DFT results

r2SCAN+rVV10 run on trigonal TaHS (space group P-3m1) finished: states at the Fermi level = 0.12 per eV per atom
DFT (r2SCAN) run on rhombohedral CaIrO3 (space group R-3) finished: formation energy = -1.79 eV/atom
DFT (r2SCAN) run on hexagonal HfVCAs (space group P6_3mc) finished: band centre from the Fermi level (filled shells, As 4s) = -11.55 eV, electrons per atom (filled shells, As 4p) = 3.6, band centre from the Fermi level (filled shells, As 4p) = -3.66 eV
DFT (r2SCAN) run on tetragonal Y2Cu3Ga5 (space group P-4m2) finished: volume = 17.2 Å³/atom
r2SCAN+rVV10 run on monoclinic C2H7N3S (space group P2_1/c) finished: energy above hull = 158 meV/atom, cohesive energy = 3.92 eV/atom, density = 1.50 g/cm³
r2SCAN+rVV10 run on orthorhombic Sr2CdBiSb (space group Cmc2_1) finished: formation energy = -0.96 eV/atom
DFT (r2SCAN) run on Ca6Zn5Si (space group Cmmm) finished: unscreened plasma energy of free electrons = 4.24 eV, least unscreened plasma energy over polarisations = 3.75 eV, lowest plasmon = 11.92 eV, plasmonic quality −ε1/ε2 at 633 nm = 0.61, sunlight absorbed by an opaque piece = 33 %, daylight through a 10 nm film = 38 %
r2SCAN shifted to the HSE06 gap run on orthorhombic Ag2O3 (space group Fdd2) finished: refractive index at long wavelengths = 3.06, electronic permittivity = 9.35, refractive index at 589 nm = 3.89, birefringence at long wavelengths = 0.433, birefringence at 589 nm = 0.356, onset of direct absorption at 1 per μm = 2.01 eV